TiTaSi4(110) (F222), 6.2 Å thin film by PET-OMat-S (machine-learned potential) -> specific surface energy 2.32 J/m^2
AlWN2 (P3m1) by AM05 -> calculated band-gap energy 0.00 eV
rutile vanadium dioxide (P42/mnm), W substitutional on vanadium, 1 of 8 replaced by DFT (PBEsol) -> DOS within ~0.4 eV of E_F 0.496 states/eV per atom, spin polarisation near the Fermi level 66.61 %, M_tot per cell 8.865 Bohr magnetons, maximum site-projected spin moment 1.258 Bohr magnetons
GeSi9 (I-4), As substitutional on Ge, 1 of 4 replaced by DFT (PBEsol) -> cell parameter a 8.634 Å, lattice parameter c 5.451 Å, average distance from the dopant site to its 4 nearest neighbors 2.433 Å, relative change in volume per atom -0.288 %
β-tin silicon(110), 6.8 Å thin film by DFT-LDA (remark: doubtful: it includes the strain energy of another functional's geometry) -> specific surface energy 1.39 J/m^2 [experimental value: Si (Fd-3m): surface energy = 1.81 J/m² (single crystal, (110) face, double cantilever beam)]
NbC (F-43m), (110) surface, 10.3 Å film by SevenNet-0 (machine-learned potential) -> specific surface energy 1.79 J/m^2 [experimental value: NbC (Fm-3m): mean surface energy = 2.35 J/m²]
Mo3CP2(10-10) (R32), 6.2 Å thin film by r2SCAN meta-GGA -> workfunction 4.37 eV
Cd3SSeTe (P1), Sb substitutional on Te (site 1 of 2), 1 of 4 replaced by DFT (PBE) -> cell parameter a 4.384 Å, cell parameter along the b axis 7.598 Å, lattice parameter c 11.83 Å, average distance from the dopant site to its 4 nearest neighbors 2.791 Å, relative change in volume per atom -0.403 %
zirconium germanate (ZrGeO4) (Cmmm), (100) surface, 9.8 Å thin film by rigid-ion Morse (force field) -> specific surface energy 2.33 J/m^2
CoRuGeSi(100) (P21), 13.9 Å thin film by DFT (PBEsol) -> net magnetization 0.08 μB per atom
Sn2PtSSe5 (Cm), sheet, 2 layers by HSE06 hybrid DFT -> calculated band-gap energy 2.05 eV
calcium hydride fluoride (CaHF) (F-43m), (110) surface, 5.8 Å thin film by HSE06@PBE -> E_vac − E_CBM 0.78 eV